Calculated properties

With HSE06 hybrid DFT, we obtain for the Co-Au-Sn compound CoAuSn4 (P4/mmm) an average DOS within approximately ±0.4 eV of the Fermi level of 0.374 states/eV per atom. Calculations on a neutral magnesium-on-indium antisite (MgIn) (site 1 of 2) in Mg-In-Sn compound Mg7In4Sn (P-3m1) (48-atom supercell) with HSE06 hybrid DFT yield an average DOS within approximately ±0.4 eV of the Fermi level of 0.297 states/eV per atom. Calculations on CrSnO2 (R-3m) with HISS yield an average DOS within approximately ±0.4 eV of the Fermi level of 0.099 states/eV per atom, a spin polarisation near the Fermi level of -2.67 % and a maximum local spin moment of 2.660 μ_B. Calculations on TiAu8 (I4/mmm) with HISS yield an average DOS within approximately ±0.4 eV of the Fermi level of 0.445 states/eV per atom.